{"compound": "5-layer stack of MoS2 in AbA BcB CbC AcA CaC stacking", "system": "sites labeled bottom to top, uppercase for anions and lowercase for cations", "method": "rev-vdW-DF2", "remark": "not checked against measurements", "Ev vs. top-surface vacuum level [eV]": -5.493, "conduction-band minimum (CBM) measured from the upper-surface vacuum level [eV]": -4.559}
{"compound": "monolayer SnS in the SnS-type structure", "system": "uniaxial strain ε = +2% (armchair), other in-plane axis fixed, optimized from a polar initial guess", "method": "r2SCAN+rVV10", "remark": "not checked against measurements", "Ev(Γ) vs. top-surface vacuum level [eV]": -5.002, "conduction band edge at a fraction 0.80 of the path from Γ to Y with respect to the vacuum level above the slab [eV]": -3.116}
{"compound": "PtSe2 monolayer on a polar CuInP2Se6 monolayer", "system": "√3×√3-on-1×1 heterostructure, rotation angle θ = 30°, misfit strain in the polar layer, which is polarized toward the PtSe2 on its Cu-containing side", "method": "HSE06 on r2SCAN+rVV10 geometries", "remark": "not checked against measurements", "valence band maximum relative to the vacuum above (at Γ in the supercell's folded zone) [eV]": -6.110, "share of the VBM partial charge density in layer 1 from the bottom [%]": 4, "share of the VBM partial charge density in layer 2 from the bottom [%]": 96, "conduction band minimum relative to the vacuum above (at 0.71 of the way from Γ to K in the supercell's folded zone) [eV]": -4.174, "layer-projected weight of the conduction band minimum (CBM) on layer 1 from the bottom [%]": 6, "layer-projected weight of the conduction band minimum (CBM) on layer 2 from the bottom [%]": 94}
{"compound": "a stack of MoS2, WS2 and WS2 (bottom to top) in AbA CaC BcB stacking", "system": "sites lettered from the bottom, anions in capitals, strained to a common lattice", "method": "HSE06 on r2SCAN+rVV10 geometries", "remark": "not checked against measurements", "Ev(Γ) vs. top-surface vacuum level [eV]": -5.588, "share of the VBM partial charge density in layer 1 from the bottom [%]": 16, "share of the VBM partial charge density in layer 2 from the bottom [%]": 62, "share of the VBM partial charge density in layer 3 from the bottom [%]": 22, "CB edge position (K point) vs. top vacuum level [eV]": -4.106, "layer-projected weight of the conduction band minimum (CBM) on layer 1 from the bottom [%]": 100}